Computed values

| crystal | symmetry | system | theory | remark | result |
|---|---|---|---|---|---|
| sodium yttrium thallium chloride (NaYTl2Cl6) | R-3 | (11-20) face, 15.0 Å thick film | PET-OMat-S (machine-learned potential) | - | γ_surf 0.20 J m⁻² |
| Sn5Ge7 | Cm | Si substituting for Ge (site 2 of 7), 7.14% Si | HSEsol | - | density of states within about 0.4 eV of the Fermi energy 0.038 states/eV per atom |
| strontium gold copper germanide (SrAuCuGe2) | I-4m2 | substitutional Sn impurity at the Ge site, sublattice concentration 1/10 | r2SCAN+SOC | - | density of states within about 0.4 eV of the Fermi energy 0.317 states/eV per atom |
| In-Sn compound In6Sn | R-3 | - | PBEsol | - | density of states within about 0.2 eV of the Fermi energy 0.459 states/eV per atom; Hill-averaged shear modulus GH 6.13 GPa; VRH-averaged elastic modulus E 17.59 GPa; elastic tensor component C11 56.78 GPa; elastic tensor component C12 41.17 GPa; elastic tensor component C13 33.62 GPa |
| Y2CuZnAs2O2 | P-4m2 | substitutional Ga impurity at the Zn site, sublattice concentration 1/4 | HSE06 | - | density of states within about 0.4 eV of the Fermi energy 0.139 states/eV per atom |
| YWN2 | Pnma | - | r2SCAN | - | a 5.715 Å; unit-cell parameter b 3.192 Å; unit cell dimension c 10.50 Å |
| GeBi2Te4 | R-3m | substitutional Sc impurity at the Ge site, sublattice concentration 1/4 | r2SCAN+rVV10 | - | a 4.362 Å; unit cell dimension c 41.56 Å; average nearest-neighbor distance at the 6-coordinate dopant site 2.960 Å; volumetric strain based on volume per atom 0.281 % |
| W-Ir-Rh compound W2IrRh5 | Amm2 | - | PET-OMAD-S (machine-learned potential) | - | atomic volume 13.9 Å3/atom |
| neodymium titanium germanide (NdTiGe) | P4/nmm | (001) face, 7.8 Å thick film | PBEsol+SOC | doubtful: the run may have ended in a false, metastable or unconverged electronic or spin state | γ_surf 0.62 J m⁻² |
| Pd-Al-Sn compound Pd6AlSn2 | P-62m | - | PBEsol | - | calculated band gap Eg 0.00 eV |
| thallium iron bromide (TlFeBr3) | Pnma | - | PBEsol+SOC | - | net magnetization 0.80 μ_B/atom |
| Cd4Zn2S5Te | P3m1 | Li substituting for Zn (next to 4 S), 1 in 6 | LDA | - | calculated largest energy gap near the Fermi level 0.675 eV; calculated electronic gap between occupied and empty levels 0.000 eV |